Computed values

Crystal, Symmetry, Case, Theory, Energy of a vacancy of Al with the RPA's correction [eV]
CaPtAl3, I4mm, neutral Al vacancy, r2SCAN with the RPA's correction, 1.58